Calculated properties

- β-gallia, strontium-for-gallium substitution, on the Ga site with 6 O neighbours at a mean 2.00 Å, net spin 2 μB at charge +1 and 1 μB at charge 0, in a metastable form at charge 0: DD-r2SCAN (remark: the same atoms are lower as another defect; from an extrapolated curve; such barriers missed their lab check, and real ones can be far lower) classical electron capture barrier at charge +1 from the configuration coordinate diagram 1.20 eV
- gas-phase dissociative ionization e⁻ + Se(NH2)(OtBu) → Se(NH2)⁺ + OtBu + 2 e⁻: PBE0-D3(BJ)//ωB97X-D3(BJ) (remark: not checked against measurements) reaction threshold energy from thermochemistry at 0 K 10.76 eV